Simulation summary

We ran ωB97M-V/SMD//B3LYP-D4 on the breaking of the Si-O bond of Si(NH$_2$)$_2$(OH)-OSiH$_3$ by a pair of HF in water (silicon oxynitride cluster model) (3 further explicit waters, etchant at 1 mol/L, its parts already together, associative path) (remark: this method missed its lab check) and found that its Gibbs energy ΔG at 25 °C of the third intermediate (an adduct) referenced to infinitely separated reactants is -79.9 kJ/mol, its ΔG‡ of TS4 (H transfer) measured from the separated reactants at 25 °C is -53.9 kJ/mol, its G$_{rel}$ of the 4th intermediate (adduct, 25 °C, separated reactants as reference) is -63.1 kJ/mol, its ΔG(TS5, Si-O breaking) at 25 °C relative to separated reactants is -46.3 kJ/mol and its Gibbs energy ΔG of the post-reactive complex relative to the reactants at infinite separation (25 °C) is -106.2 kJ/mol. When gaseous Pt(OH)(Me-amd)⁻ (doublet, rearranged, anion of: (N,N'-dimethylacetamidinato)(hydroxo)platinum) is calculated with ωB97X-D3(BJ), the vibrational zero-point energy is 3.935 eV. When an O atom (bonded to 3 In and 1 Zn; 2.99 Å from the defect) at interstitial H (charge -1; as a hydroxyl; nearest metals Zn at 2.4 Å, In at 2.5 Å, Zn at 2.7 Å, In at 2.9 Å and In at 3.0 Å) in amorphous In-Ga-Zn oxide (In:Ga:Zn = 2:1:2) is calculated with DFT (r2SCAN) (remark: not checked against measurements; a learned potential made the glass; it may ionize in a larger cell; metals trap two of the electrons, and in HSE06 such forms are almost never as stable as charge +1; without the cell's charged background, about 0.2 eV higher per unit of positive charge; with the core hole its sign may differ), the initial-state chemical shift of the O 1s binding energy from its mean in the defect-free film is 0.07 eV and the change in the atom's initial-state O 1s binding energy on introducing the defect is -0.10 eV. When a Te vacancy defect next to an In dopant on a Cd site in zinc-blende cadmium telluride (charge +1, atom: Cd with 3 Te at 2.76 to 2.77 Å, 3.5 Å from the defect) is calculated with r2SCAN ΔSCF (remark: such values missed their lab check, which had only other elements), the change in cadmium 3d binding energy from its perfect-crystal value is 0.69 eV, the initial-state contribution to the Cd 3d core-level shift relative to the perfect crystal is 0.64 eV and the final-state relaxation contribution to the Cd 3d BE shift from the perfect-lattice value is 0.05 eV. When an Al atom (bonded to 2 C and Cl, and to O of the surface) of intact adsorbed [AlMe2Cl]2 on (101) face of alpha-cristobalite SiO$_2$ carrying 4.9 hydroxyls per square nanometre as single silanols (coverage 0.61 per nm²) is calculated with PBEsol ΔSCF on r2SCAN+rVV10 geometries (remark: its lab check passed, but had no case like this; partly dissociated, with a bond stretched by over 18%; its calibration, in a metal, may not carry over), the Al 2p3/2 binding energy (referenced to the vacuum level of the adsorbate-free surface, calibrated to one measured line) is 79.32 eV. We ran PBEsol on r2SCAN geometries on dissolved Ir in RuAl (space group Pm-3m) (rich limits set by the pure elements or spontaneous vacancies, ignoring other compounds) (remark: the same calculation in r2SCAN missed its lab check) and found that its Ru-rich equilibrium activation enthalpy of diffusion via V_Ru, with its most stable site as the zero of energy is 4.45 eV and its equilibrium activation energy for diffusion by the Ru vacancy mechanism, relative to its most stable site (Al-rich limit) is 3.20 eV. When OH adsorbed on TiN(111), with a full layer of F in the places of the next N (coverage 1.08 per nm², reacted: split into O (on Ti) and HF (with F from the surface, unbound), 1 O-H bond opened) is calculated with RPBE (remark: not checked against measurements; an idealized termination; other products may be lower), the E$_{ads}$ for reactive adsorption from the gas phase (negative if exothermic) is -3.50 eV. When the Se_N substitutional at a three-Ga-backed N dangling-bond site near a SiO$_2$/polar-face GaN interface (1.0 Å into the GaN from interface 2, the N face, (000-1), of GaN against SiO2) is calculated with TASK (remark: one site in one model; shallow levels aren't counted), the stable charge state across the GaN band gap is 0.00 e. When Ga on Mg's site next to Sc on Mg's site in MgO (space group Fm-3m) (charge +1, spin 1/2, about C2v symmetry, nucleus: O with 1 Ga at 2.02 Å and 5 Mg at 2.11 to 2.15 Å, 2.02 Å from the atom with the most spin, mean of 2 alike) is calculated with hybrid DFT (HSE06) (remark: this charge is never the stable one), the principal component of A(¹⁷O) with the smallest absolute value is -78.8 MHz, the intermediate-magnitude principal value of the ¹⁷O hyperfine tensor is -78.8 MHz, the ¹⁷O HFC principal value A$_{ii}$ (greatest in magnitude) is -105 MHz and the A$_{iso}$^core(¹⁷O) is 5.37 MHz. When a H interstitial defect next to a Ti dopant on an Al site in wurtzite aluminum nitride (space group P6$_3$mc, #186) (charge +1, spin 1/2, about Cs symmetry, nucleus: Al with 4 N at 1.86 to 1.98 Å and 1 H at 2.08 Å, 3.07 Å from the atom with the most spin) is calculated with r2SCAN on HSE06 geometries (remark: this charge is never the stable one; the isotropic part lacks core polarization), the isotropic ²⁷Al HFCC is 8.16 MHz and the ²⁷Al anisotropic hyperfine constant b (A∥ = a + 2b) is 0.41 MHz. When an H atom (of a hydroxyl; nearest O at 0.964 and 1.92 Å; its O has Ga at 2.09 Å (which has 5 O), In at 2.13 Å (6 O), In at 2.48 Å (5 O)) at interstitial H (charge -1; as a hydroxyl; nearest metals Ga at 2.3 Å, Ga at 2.4 Å, In at 2.5 Å, Ga at 2.6 Å and In at 2.9 Å) in amorphous In-Ga-Zn-O (In:Ga:Zn = 1:2:1) is calculated with LAK on r2SCAN geometries (remark: such values missed their lab check, which had only other elements; a learned potential made the glass; metals trap two of the electrons, and in HSE06 such forms are almost never as stable as charge +1; includes a lasting rearrangement of the glass), the electric quadrupole coupling constant C_Q of the ²H nucleus is 0.297 MHz and the EFG asymmetry parameter η is 0.04. When SiH$_2$I on Si-terminated tetragonal WSi$_2$(112) with 6.4 preadsorbed Br atoms per nm² (1.24 nm² cell) is calculated with rev-vdW-DF2 (remark: the surface itself rearranges; the layer rearranges into a higher form than its reference, and a lower one may exist; the layer has a lower arrangement that the search missed), the net adsorbate charge (Bader partitioning of the electron density) is 0.06 e, the ΔΦ$_{ads}$ is -0.09 eV and the highest-frequency harmonic mode of the adsorbate is 2178 cm⁻¹. When Nb on Mg's site in Mg3CdTe4 (space group P-43m) (an ordered alloy) is calculated with hybrid DFT (HSE06), the minimum stable charge state is 0.00 e. We ran PBEsol on HSE06 geometries on a B vacancy defect next to an O dopant on a N site in boron nitride (space group F$\bar{4}$3m, #216) (charge 0, spin 1, about C3v symmetry, nucleus: N with 4 B at 1.56 to 1.58 Å, 2.46 Å from the atom with the most spin, mean of 6 alike) and found that its ¹⁴N isotropic hyperfine coupling constant is 2.68 MHz, its dipolar hyperfine coupling T of ¹⁴N (A∥ = A$_{iso}$ + 2T) is 1.22 MHz, its ¹⁴N nuclear quadrupole coupling constant is 0.21 MHz and its net spin within the atom's Voronoi cell is 0.039 electrons. When the band of the antisymmetric N-H stretch of NH2 bonded to Si (the lower in wavenumber of 2 such; one mode per cell) at the reacting site before the step N-H* + Hf(NMe2)4 → N-Hf(NMe2)3* + HNMe2 on amorphous Si$_3$N$_4$ slab bearing 4.3 NH$_2$ and 4.3 NH per square nanometer of surface (1.2 nm² cell) is calculated with DFT (PBEsol) (remark: not checked against measurements; one small patch, and a learned potential made the glass), the IR band intensity per simulation cell (electric field along the surface normal) is 2.8 km/mol. When the etch step (*Ge)GeCl3 + Cl(g) → *Ge• + GeCl4(g) (Cl• breaking the last Ge-Ge back bond; once the site has reacted with 2 HCl) on Ge(111), with one H on each top Ge atom (1.25 nm² cell) is calculated with r2SCAN+rVV10, the germanium-chlorine distance in the transition-state geometry, for the bond that forms is 2.99 Å, the r‡(Ge-Ge), bond cleaved in the reaction is 2.59 Å and the ν$_{imag}$ of the transition state (lower bound) is 149 cm⁻¹. When an O atom (bonded to 2 In and 1 Ga; 3.05 Å from the defect) at an O vacancy holding one H (charge +1; as H on metal; the missing O was bonded to 4 In; nearest metals In at 2.1 Å, In at 2.2 Å, In at 2.6 Å, In at 2.6 Å and In at 3.7 Å) in amorphous In-Ga-Zn oxide (In:Ga:Zn = 3:1:1) is calculated with DFT (r2SCAN) (remark: not checked against measurements; a learned potential made the glass; without the cell's charged background, about 0.2 eV higher per unit of positive charge; with the core hole its sign may differ), the initial-state chemical shift of the O 1s binding energy from its mean in the defect-free film is 0.07 eV and the change in the atom's initial-state O 1s binding energy on introducing the defect is 0.03 eV. We ran DFT (r2SCAN) on a Ga atom (neighbours O at 1.81, 1.89, 2.10 and 2.14 Å; H at 1.60 Å; nearest metal Ga at 2.96 Å; 1.6 Å from the defect) at interstitial H (charge -1; as H on metal; nearest metals Ga at 1.6 Å, Zn at 1.8 Å, Ga at 2.9 Å, Ga at 3.2 Å and Zn at 3.2 Å) in a-GaZnO (Ga:Zn = 2:1) (remark: such values missed their lab check; a learned potential made the glass; usually not the lowest form at this charge) and found that its ⁷¹Ga C_Q is -31.5 MHz and its EFG asymmetry parameter η is 0.51. When the reaction O-MoF5* + H2O → O-MoF4(OH)* + HF (co-reactant's ligand exchange; following O-H* + MoF6 → O-MoF5* + HF; the grafted Mo is bonded to one O and one OH of the surface) on OH-covered a-InGaZnO$_4$ with 6.9 OH nm⁻² (1.16 nm² cell) is calculated with RPBE//r2SCAN+rVV10 (remark: r2SCAN+rVV10 missed its lab check on barriers; a higher saddle may lie on the way; one patch of a glass that a learned potential made; the saddle may be that of another motion), the forward barrier, highest climb from a minimum to a saddle point is -0.12 eV, the E$_{TS}$ − E(separated reactants) is -0.28 eV, the reverse barrier (largest rise from a minimum to a saddle) is 0.42 eV and the maximum uphill energy along the full pathway through desorption, from any state to any later one is 0.68 eV. We ran ωB97M-V//ωB97X-D3(BJ) on the initial complex of MoO$_2$Br$_2$ with Ga(CH$_3$)$_3$ on the gas-phase ligand-exchange pathway to MoO$_2$(CH$_3$)Br + Ga(CH$_3$)$_2$Br (singlet) (remark: not checked against measurements) and found that its H(298 K) − ΣH(free reactants, 298 K) is -25.7 kJ/mol. We ran DFT (r2SCAN) on antimony at the Σ7 (321)[$\bar{1}$11] symmetric tilt grain boundary in body-centered cubic molybdenum (most stable site, one solute atom per 0.93 nm²) and found that its smallest Sb-Mo spacing around the Sb solute is 2.76 Å, its q$_{Bader}$ of the Sb solute is -0.44 e and its Sb solute Voronoi volume is 19.3 Å^3. We ran r2SCAN with HSE06 band edges on a Nb dopant on a B site in cubic boron arsenide (remark: a charge may not be stable) and found that its highest thermodynamically stable charge state is 2 e and its minimum stable charge state is -2 e. When substitutional Rh in diamond (carbon) (charge 0, spin 1/2, about C3v symmetry, nucleus: C with 3 C at 1.49 Å and 1 Rh at 1.83 Å, with the most spin) is calculated with hybrid DFT (HSE06), the principal ¹³C hyperfine coupling constant of smallest magnitude is 8.48 MHz, the ¹³C hyperfine principal value A$_2$ (intermediate in magnitude) is 8.48 MHz, the ¹³C hyperfine principal value A$_{zz}$ (largest in magnitude) is 136 MHz and the core spin-polarisation contribution to the ¹³C Fermi contact term is -51.7 MHz. We ran r2SCAN+rVV10 on an isolated W adatom at a close-packed step edge of Al(100) (remark: this method missed its lab check on metal adatoms; probably depends on the cell's size; one such structure, met by chance) and found that its adsorption energy referenced to the free atom, for the incorporated or reconstructed state is -6.874 eV.